{"formula": "O-terminated TiN(111) with 1 ML O on the sites of the next N layer and H on 1/3 of the O atoms", "case": "reaction O-H* + Ru(EtCp)2 → O-Ru(EtCp)* + EtCpH (Ru(EtCp)2 = bis(ethylcyclopentadienyl)ruthenium) at a full inhibitor layer of 3-hexyne (bound by hexyne + H* → C6H11*; 3.1 per nm²), less one molecule per cell,, 1.62 nm² supercell, gas pressure 10 Pa", "xc": "transition-state theory on r2SCAN+rVV10", "remark": "not checked against measurements; a higher saddle may lie on the way; no saddle was found; the products lie above the transition state; with estimated vibrations", "log10 γ (γ = reaction probability per collision) at 250 °C": -19.8}
{"formula": "pristine Ru(0001)", "case": "bis(acetylacetonato)dicarbonylruthenium adsorbed on a full inhibitor layer of acetic acid (bound by AcOH → C2H3O2* + ½ H2; 7.6 per nm²), less one molecule per cell,, surface cell area 1.57 nm²", "xc": "transition-state theory on rev-vdW-DF2//r2SCAN+rVV10", "remark": "not checked against measurements; with estimated vibrations", "Arrhenius activation energy for molecular desorption (250 °C) [eV]": 0.64, "150 °C rate constant for desorption as the intact molecule, as log10(k/s⁻¹)": 11.0, "250 °C rate constant for desorption as the intact molecule, as log10(k/s⁻¹)": 12.5}